DFT results

Zn2Sr2O2SeTe (P3m1) was studied in r²SCAN, where its hole effective mass (harmonic mean over directions) equals 0.341 m0.

Within optB88-vdW, MgHfAg4 (Cmmm) is found to have an atomic volume of 18.2 Å³/atom.

Within PBEsol, AlWO4 (Cmmm) (-4.5% uniaxial strain along [001]) is found to have an electronic density of states near the Fermi level (within about 0.2 eV) of 0.195 states/eV per atom, an elastic strain energy of 27.15 meV/atom and a σ (uniaxial, tension positive) of -20.49 GPa.

CsRbLi2Zn2O4 (C222) (+1% uniaxial strain along [001]) was studied in PBEsol, where its softest optical mode frequency at q = 0 (negative if unstable) equals 44.03 cm-1, its mean electronic dielectric constant ε_∞ equals 3.778 and its orientationally averaged refractive index in the long-wavelength limit equals 1.944.

Within PBEsol, AuAgNa2Te2 (P-6m2) is found to have a stiffness matrix element C33 of 23.25 GPa, a stiffness matrix element C44 of 7.36 GPa, a VRH Poisson's ratio of 0.335, a polycrystalline longitudinal sound velocity of 2.786 km s⁻¹, a v_t (polycrystal) of 1.389 km s⁻¹ and a Debye temperature from elastic constants of 156.9 K.

Within PBEsol, VCo3Zn2 (P4/mmm) is found to have a cell parameter a of 2.862 Å, a unit cell dimension c of 8.286 Å, a density ρ of 8.770 g cm⁻³ and a mean nearest-neighbour distance of 2.424 Å.

HfNbMoN3 (P312) was studied in r2SCAN+rVV10, where its atomic volume equals 10.8 Å³/atom.

Within HSE12s, Rh3Ca2As (R-3m) (-1% biaxial strain in the (0001) plane) is found to have an electronic density of states near the Fermi level (within about 0.2 eV) of 0.361 states/eV per atom, an elastic strain energy of 2.179 meV/atom and a mean in-plane stress σ_∥ (positive = tensile) of -2.236 GPa.

Sc3Cu2Zn3 (P-62m) was studied in PET-OMAD-S (machine-learned potential), where its E_form equals -0.29 eV/atom.

GaCsSe2 (C2) was studied in PET-OMAD-S (machine-learned potential), where its softest optical mode frequency at q = 0 (negative if unstable) equals 20.14 cm-1.

Within PBEsol, ordered Ba2.5Sr0.5Zn (I4/mmm) is found to have an atomic volume of 43.9 Å³/atom.

Within r²SCAN, CaLa2SnO6 (R3) is found to have a density ρ of 6.086 g cm⁻³, a mean nearest-neighbour distance of 2.151 Å, a cell parameter a of 5.910 Å, a unit cell dimension c of 14.41 Å and a mean distance d_avg of the 6 nearest atoms from the Ca site of 2.295 Å.